First-principles data

Sn2AgLa5 (I4/mmm, #139) was studied in r2SCAN, where its ρλ figure of merit along the worst transport axis equals 24.0 ×10⁻¹⁶ Ω m².

Fe4GeAs3 (Pm) was studied in r2SCAN, where its ρλ figure of merit along the worst transport axis equals 59.1 ×10⁻¹⁶ Ω m².